Simulation summary

β-Si3N4(0001) with 6.0 NH2 and 6.0 NH per nm², band of the antisymmetric N-H stretch of weakly hydrogen-bonded NH2 bonded to Hf and Si (one mode per cell) at the reacting site after the step N-H* + Hf(OMe)4 → N-Hf(OMe)3* + MeOH, 1.5 nm² cell by rev-vdW-DF2 (remark: not checked against measurements; the product may have lower forms) => infrared intensity (per cell, field normal to the surface) 3.0 km/mol
the gas-phase dissociative electron attachment e⁻ + Hf(NH2)2(NMe2) → Hf(NH2)(NMe2) + NH2⁻ by B2GP-PLYP-D3(BJ)//ωB97X-D3(BJ) (remark: not checked against measurements) => thermochemical threshold energy at 0 K 3.63 eV
Ge dangling bond backed by two Si and one Ge near the interface of SiO2 on relaxed Si0.75Ge0.25(001), 1.4 Å into the Si0.75Ge0.25 from interface 1, total charge 0, reaction: Ge• + H2 → Ge-H + H by r2SCAN+rVV10 + transition-state theory with a kT/h prefactor (remark: one path at one site in one model; the released atom ends up bonded, not free; the reactants have a lower arrangement; the same calculation in HSE06 missed its lab check) => log10 of the zero-point-corrected forward rate per second (at 125 °C) -0.9, log10 of the zero-point-corrected forward rate per second (at 400 °C) 5.0
amorphous SiO2 with 4.1 OH/nm², trimethylaluminium adsorbed on a full inhibitor layer of (dimethylamino)trimethylsilane (bound by SiMe3(NMe2) + H* → SiC3H9* + C2H7N; 2.8 per nm²), 1.45 nm² supercell by HSE06-D3(BJ)//r2SCAN+rVV10 (remark: not checked against measurements; one patch of a glass that a learned potential made; the slab has a lower form) => molecular adsorption energy (negative if bound) -0.61 eV
2H-MoSe2 [P63/mmc], Br on Se's site by HSE06 (remark: a charge may not be stable; this method missed its lab check) => transition level above valence band (0/-1) 1.36 eV, transition level below conduction band (0/-1) 0.05 eV
rutile germanium dioxide [#136], directionally averaged by PBEsol (partly with r2SCAN force constants) + Boltzmann transport (3- and 4-phonon scattering) (remark: not checked against measurements) => lattice thermal conductivity at 300 K (isotopically pure) 47.6 W/(m K)
the reaction cyclo[CH2CHCHCHCHCH]* → C6H6* + H* on Mo(111) by harmonic transition-state theory on optB88-vdW//rev-vdW-DF2 (remark: the same calculation in rev-vdW-DF2 missed its lab check on barriers) => log10 of the forward rate constant in s⁻¹ (200 °C) 10.9, log10 of the forward rate constant in s⁻¹ (300 °C) 11.3, log10 of the forward rate constant in s⁻¹ (400 °C) 11.6, log10 of the backward rate constant in s⁻¹ (300 °C, per site at unit coverages) 5.0
TaB2 [P6/mmm], H trapped at a vacancy of B, H next to 3 Ta and 4 B, including the vacancy's formation, H taken from H2 gas, removed B referred to the pure element by r2SCAN+rVV10 on rescaled r2SCAN geometries (remark: not checked against measurements; the real crystal is probably full of vacancies, unlike this ideal one) => solution energy (without zero-point energy) 0.47 eV, solution energy (with zero-point energy from r2SCAN) 0.55 eV